DFT results

SrAu2Sb2 [P2_1/m]; phonons alone in PBEsol, at 300 K; electron mean free path at 300 K: 6.3 nm
Sr2Y3Te6 [C2/m]; r2SCAN+rVV10; incompressibility: 39 GPa